Calculated properties

With transition-state theory on optB88-vdW//r²SCAN+rVV10, we obtain for the reaction phenol → C6H5O* + H* (by C-H scission, with the H going to the surface's N) on clean (100) surface of TiN (cell footprint 1.16 nm², gas pressure set to 10 Pa) (remark: r2SCAN+rVV10 missed its lab check on sticking probabilities; with estimated vibrations) a log k (base 10, k in s⁻¹) for the surface reaction from the adsorbed state at 250 °C of 0.3. With transition-state theory on rev-vdW-DF2//r²SCAN+rVV10, we obtain for the reaction SiH4 → SiH3* + H* on amorphous HfO₂ with 6.7 OH/nm² (cell footprint 1.19 nm², gas pressure set to 10 Pa) (remark: this method missed its lab check on sticking probabilities; a higher saddle may lie on the way; one patch of a glass that a learned potential made; other bonds change too; the saddle covers only part of the step; with estimated vibrations) a log k (base 10, k in s⁻¹) for the surface reaction from the adsorbed state at 250 °C of 4.1. Calculations on the reaction MoO2Br* + H2 → MoHOBr(OH)* on amorphous Si₃N₄ surface with 4.3 NH₂ and 4.3 NH groups per nm² after MoO₂Br₂ reacts with N-H* to form N-MoO₂Br* and release HBr (cell footprint 1.16 nm², gas pressure set to 10 Pa) with transition-state theory on HSE06-D3(BJ)//r²SCAN+rVV10 (remark: not checked against measurements; a lower path may exist; its edge-sharing tetrahedra may be unusually reactive; one patch of a glass that a learned potential made; the precursor's own reaction is doubtful; the slab has a lower form; with estimated vibrations) yield a log k (base 10, k in s⁻¹) for the surface reaction from the adsorbed state at 250 °C of -10.3. Calculations on the reaction HfCpCl3 → Hf(C5H5)Cl2* + Cl* (HfCpCl3 = trichloro(cyclopentadienyl)hafnium) at a full inhibitor layer of acetic acid (bound by AcOH → C2H3O2* + ½ H2; 7.6 per nm²) on bare Ru(0001) (1.57 nm² cell, gas at 10 Pa) with transition-state theory on rev-vdW-DF2//r²SCAN+rVV10 (remark: not checked against measurements; from a constrained structure, not a true saddle; the inhibitors move aside, over an unknown barrier; with estimated vibrations) yield a log k (base 10, k in s⁻¹) for the surface reaction from the adsorbed state at 250 °C of -41.3. Calculations on the reaction [C4H9S]* + Ru(EtCp)2 → EtCp* + [C4H9S]Ru(EtCp) (Ru(EtCp)2 = bis(ethylcyclopentadienyl)ruthenium) at a full inhibitor layer of butanethiol (bound by BuSH + OH* → C4H9S* + H2O; 5.7 per nm²), less one molecule per cell, on wz-CoO(0001) with 5.7 bridging OH nm⁻², as a model of the native oxide on cobalt (cell footprint 1.40 nm², gas pressure set to 10 Pa) with transition-state theory on rev-vdW-DF2//r²SCAN+rVV10 (remark: not checked against measurements; from a constrained structure, not a true saddle; its electronic state is in doubt; this method nearly closes the oxide's gap; with estimated vibrations) yield a log k (base 10, k in s⁻¹) for the surface reaction from the adsorbed state at 250 °C of -47.8. Calculations on the reaction [CH3S]* + HfCp(NMe2)3 → NMe2* + [CH3S]Hf(C5H5)(NMe2)2 (HfCp(NMe2)3 = (cyclopentadienyl)tris(dimethylamido)hafnium) at a full inhibitor layer of methanethiol (bound by MeSH → CH3S* + ½ H2; 8.1 per nm²) on clean tungsten (110) surface (cell footprint 1.48 nm², gas pressure set to 10 Pa) with transition-state theory on rev-vdW-DF2//r²SCAN+rVV10 (remark: not checked against measurements; from a constrained structure, not a true saddle; with estimated vibrations) yield a log k (base 10, k in s⁻¹) for the surface reaction from the adsorbed state at 250 °C of -45.9. Calculations on the reaction Ru(EtCp)2 → Ru(EtCp)* + EtCp* (Ru(EtCp)2 = bis(ethylcyclopentadienyl)ruthenium) at a full inhibitor layer of acetic acid (bound by AcOH → C2H3O2* + ½ H2; 6.8 per nm²), less one molecule per cell, on clean cobalt (0001) surface (cell footprint 1.47 nm², gas pressure set to 10 Pa) with transition-state theory on rev-vdW-DF2//r²SCAN+rVV10 (remark: not checked against measurements; from a constrained structure, not a true saddle; the inhibitors move aside, over an unknown barrier; with estimated vibrations) yield a log k (base 10, k in s⁻¹) for the surface reaction from the adsorbed state at 250 °C of -33.0. Calculations on the reaction Hf(NMe2)4 → HfC8H24N4(H)* (in which the surface's O-H bond parts, with what it took from the surface in brackets; Hf(NMe2)4 = tetrakis(dimethylamido)hafnium) on amorphous Si2N2O with 1.7 NH2, 3.4 OH and 3.4 NH per nm² (1.18 nm² cell, gas at 10 Pa) with transition-state theory on optB88-vdW//r²SCAN+rVV10 (remark: r2SCAN+rVV10 missed its lab check on sticking probabilities; crowded by its periodic images; from a constrained structure, not a true saddle; its edge-sharing tetrahedra may be unusually reactive; one patch of a glass that a learned potential made; the adsorbed molecule has a nearly broken bond; the slab has a lower form; with estimated vibrations) yield a log k (base 10, k in s⁻¹) for the surface reaction from the adsorbed state at 250 °C of 11.0. Calculations on the reaction WF6 → WF5* + F* at a full inhibitor layer of bis(dimethylamino)dimethylsilane (bound by SiMe2(NMe2)2 + H* → SiC4H12N* + C2H7N; 1.8 per nm²), less one molecule per cell, on amorphous Al₂O₃ with 7.2 OH/nm² (cell footprint 1.11 nm², gas pressure set to 10 Pa) with transition-state theory on optB88-vdW//r²SCAN+rVV10 (remark: not checked against measurements; from a constrained structure, not a true saddle; one patch of a glass that a learned potential made; other bonds change too; the slab has a lower form; the top may be a constrained point on the way into the layer; with estimated vibrations) yield a log k (base 10, k in s⁻¹) for the surface reaction from the adsorbed state at 400 °C of 8.0. With transition-state theory on rev-vdW-DF2//r²SCAN+rVV10, we obtain for the reaction Mo(CO)6 → Mo(CO)5* + CO* at a full inhibitor layer of HCOOH (bound by HCOOH → CHO2* + ½ H2; 7.2 per nm²) on bare Mo(110) (1.54 nm² cell, gas at 10 Pa) (remark: not checked against measurements; the inhibitors move aside, over an unknown barrier; with estimated vibrations) a log k (base 10, k in s⁻¹) for the surface reaction from the adsorbed state at 250 °C of -21.5. Calculations on the reaction [C2H5O]* + Ru(EtCp)2 → EtCp* + [C2H5O]Ru(EtCp) (Ru(EtCp)2 = bis(ethylcyclopentadienyl)ruthenium) at a full inhibitor layer of ethanol (bound by EtOH + OH* → C2H5O* + H2O; 5.6 per nm²), less one molecule per cell, on Cu₂O(100) with 5.6 bridging OH/nm² (model of native copper oxide) (cell footprint 1.43 nm², gas pressure set to 10 Pa) with transition-state theory on HSE06-D3(BJ)//r²SCAN+rVV10 (remark: not checked against measurements; from a constrained structure, not a true saddle; with estimated vibrations) yield a log k (base 10, k in s⁻¹) for the surface reaction from the adsorbed state at 250 °C of -33.3. Calculations on the reaction O-H* + Si2H6 → O-SiH3* + SiH4 on amorphous SiO₂ with 4.1 OH/nm² (cell footprint 1.45 nm², gas pressure set to 10 Pa) with transition-state theory on HSE06-D3(BJ)//r²SCAN+rVV10 (remark: r2SCAN+rVV10 missed its lab check on sticking probabilities; a higher saddle may lie on the way; an unconfirmed saddle; one patch of a glass that a learned potential made; the slab has a lower form; with estimated vibrations) yield a log k (base 10, k in s⁻¹) for the surface reaction from the adsorbed state at 250 °C of -6.2.